Task: estimate the MACE-MPA-0 (machine-learned potential) result for Ta2Mo3C2N3 (space group P3m1).
Answer: lowest q = 0 optical phonon frequency ν_opt (minus sign if imaginary) 51.77 cm^-1

Task: estimate the PET-OMat-S+D3(BJ) (machine-learned potential) result for In4Al2SbAs5 (space group P3m1).
Answer: lowest q = 0 optical phonon frequency ν_opt (minus sign if imaginary) 24.10 cm^-1

Q: What does PET-OMat-S (machine-learned potential) give for TiMnPtTl (space group F-43m)?
A: The lowest q = 0 optical phonon frequency ν_opt (minus sign if imaginary) is 99.03 cm^-1.

Task: estimate the MACE-MPA-0 (machine-learned potential) result for RuPt3Al4 (space group P4/mmm).
Answer: lowest q = 0 optical phonon frequency ν_opt (minus sign if imaginary) 29.77 cm^-1